DFT results

DFT (r2SCAN) run on MoTi₄ (I4/m), [100] axis strained uniaxially by +1.5% finished: lattice constant c = 3.202 Å, density = 5.654 g/cm³, mean distance to the nearest neighbour = 2.659 Å, shortest distance from Mo to its first shell of neighbours = 2.636 Å, longest distance from Mo to its first shell of neighbours = 2.695 Å, mean transverse strain = -0.598 %
PET-OMat-S (machine-learned potential) run on PdNiPt₂Zr₄ (P1), P1 site ordering, fraction of unlike pairs = 56% finished: volume = 18.6 Å³/atom